First-principles data

formula	symmetry	case	theory	remark	result
SrSc2O4	Fd-3m	-	r2SCAN meta-GGA	without LO-TO splitting	highest phonon wavenumber at q = 0 (without LO–TO splitting) 639 cm^-1
Y3O4Cl	Cmcm	-	HSE06 hybrid DFT	-	high-frequency relative permittivity 3.42; RI 1.85; n_max − n_min 0.025; below-bandgap Fresnel reflectance 0.089; electronic polarizability 14.4 Å³ per formula unit
AuSiP	R3m	-	r2SCAN meta-GGA	-	position of the strongest Raman peak 558 cm^-1; percentage of the total Raman spectral area in the strongest line 31; Raman efficiency of the strongest peak 580 ×10⁻⁹ per cm per sr; Raman efficiency (total) 1900 ×10⁻⁹ per cm per sr; mean optical dielectric constant 12.14
W2TeSe3	P3m1	-	r2SCAN and r2SCAN+rVV10	signs depend on the cell's orientation	linear EO (Pockels) coefficient r33 -2.44 pm/V; linear EO (Pockels) coefficient r51 -0.23 pm/V; linear EO (Pockels) coefficient r22 0.22 pm/V; linear EO (Pockels) coefficient r13 -0.14 pm/V
ordered Cd0.2Zn0.8Te0.8S0.2	Imm2	-	r2SCAN+rVV10 and r2SCAN	-	maximum longitudinal piezoelectric modulus e 0.04 C/m2; maximum longitudinal piezoelectric strain constant 0.6 pC/N; largest shear component of the piezoelectric strain tensor 0.8 pC/N; unsigned hydrostatic piezo coefficient d_h 0.4 pC/N; largest longitudinal piezoelectric voltage constant 6.4 mV m/N; max. thickness-mode k² 0.0 %
brucite Mg(OH)2	-	p-type transport	r2SCAN + SOC	-	largest ratio of power factor to scattering time at room temperature 20 ×10¹⁰ W/(m K² s); largest ratio of power factor to scattering time at 600 K 45 ×10¹⁰ W/(m K² s); largest ratio of power factor to scattering time at 900 K 63 ×10¹⁰ W/(m K² s)
TiS2	P6_3mc	-	r2SCAN + SOC	The undoped crystal's own electrons and holes change the coefficient by 10 μV/K or more up to 10¹⁸ per cm³ at 300 K, up to 10²⁰ at 600 K and up to 10²⁰ at 900 K, and the second set's often at heavier doping and lower temperature too. Those values hang on the gap, and on giving electrons and holes the same relaxation time. r2SCAN usually makes a gap too narrow. HSE06 gives these bands a gap of 0.68 eV	undoped Seebeck coefficient at room temperature in the density-of-states scattering model 324 μV/K; undoped Seebeck coefficient at 600 K in the density-of-states scattering model 179 μV/K; undoped Seebeck coefficient at 900 K in the density-of-states scattering model 134 μV/K
La2ZrS5	Pnma	at 600 K	r2SCAN meta-GGA	-	third-order force as a percentage of the second-order force for classical thermal displacements 21; percentage of the inverse lifetime of heat-carrying phonons due to four-phonon collisions 14; off-diagonal contribution to lattice thermal conductivity in percent 28